compound, space group, system, method, remark, result, measured
orthorhombic In2AlP2Sb (010), Imm2, d_slab = 6.4 Å, r2SCAN+D4, -, E_vac − E_VBM 4.77 eV, -
trigonal RuCu2Al6, P-3m1, "neutral Cu vacancy, supercell size: 36 atoms", PBEsol, -, "avg. 1NN radial relaxation around the defect (+ outward, − inward) -0.063 Å; maximum displacement of a host atom from its unrelaxed position 0.684 Å", -
Te, Cmmm, "(100) surface, 9.0 Å film", PET-OMAD-S (machine-learned potential), -, surface formation energy 0.37 J m⁻², -
tetragonal ordered Ba0.5Ca0.5ZrO3, I-42m, -, LDA, -, directional harmonic mean hole mass ⟨1/mh*⟩⁻¹ 1.224 m₀, -
rhombohedral ordered Ge0.5Si0.5CrTe3, R3, -, vdW-DF, -, maximum spin magnetic moment on a single atom 3.394 μ_B, -
orthorhombic ordered GeS0.5Se0.5, Pmn21, -, rev-vdW-DF2, -, cell length a 3.789 Å; cell length b 10.81 Å; cell length c 4.349 Å, -
tetragonal ordered Ba3Si0.5Ge0.5O5, I-42m, -, rigid-ion Morse (force field), -, bulk modulus 61 GPa, -
galena (PbS), Fm-3m, "(001) surface, 17.7 Å film", LDA, doubtful: it includes the strain energy of another functional's geometry, surface formation energy 0.32 J m⁻², -
L12 PtAu3 (111), Pm-3m, d_slab = 7.0 Å, PBEsol, -, work function 5.57 eV, -
hexagonal close-packed Lu (11-20), -, d_slab = 7.0 Å, PBEsol, -, density of states within about 0.2 eV of the Fermi energy 1.800 states/eV per atom, -
ZrSSe, Cm, "sheet, 2 layers", rVV10, -, E_vac − E_VBM 6.08 eV, -
orthorhombic AgSi4, Fmmm, -, AM05, -, DOS at EF 0.296 states/eV per atom, -
trigonal Li2HfF6 (10-10), P-31m, d_slab = 12.9 Å, PBE, -, E_vac − E_VBM 8.63 eV, -
BaCuCoAs2, I-4m2, "(100) surface, 8.3 Å film", PBE, -, density of states within about 0.2 eV of the Fermi energy 0.689 states/eV per atom; spin polarization near the Fermi level -11.39 %; maximum spin magnetic moment on a single atom 1.151 μ_B, -
tetragonal W2B (101), I4/mcm, d_slab = 7.2 Å, PBEsol, -, mean nearest-neighbor separation 2.285 Å; film thickness (nucleus to nucleus) 5.569 Å; minimum interatomic distance 2.151 Å, -
tetragonal Cd3SeTe2 (100), I-4m2, d_slab = 9.0 Å, HSE06, -, electron affinity 3.70 eV, -
orthorhombic ordered W0.5Mo0.5 (010), Cmmm, d_slab = 11.1 Å, PBEsol, -, density of states within about 0.2 eV of the Fermi energy 0.754 states/eV per atom, -
hexagonal BN, P-6m2, "two-dimensional crystal, layer number N = 1", revTPSS, -, E_vac − E_VBM 5.82 eV, -
YScAlN3, Pmmm, -, PET-OMat-S (machine-learned potential), -, ΔEf -1.46 eV atom⁻¹, -
rutile HfO2, P42/mnm, "(001) surface, 6.4 Å film", LDA, -, electron affinity 2.57 eV, HfO2 (phase not stated): electron affinity 2.5 eV
monoclinic NbWGe2Si2 (100), C2/m, d_slab = 8.1 Å, PBEsol, -, work function 4.29 eV, -
monoclinic CrCl3, -, "two-dimensional crystal, layer number N = 1", HSE06, -, electron affinity 4.43 eV, -
rhombohedral BiSbSeTe2, R3m, "two-dimensional crystal, layer number N = 1", revPBE+D3(BJ), -, cleavage energy Ecl 0.67 J m⁻², -
hexagonal ordered Sn0.25Ge0.75, P63mc, "neutral Ge vacancy (next to 1 Ge and 3 Sn), 32-atom host supercell, Ge-rich regime", WC, doubtful: it includes the strain energy of another functional's geometry, E_form 1.07 eV, -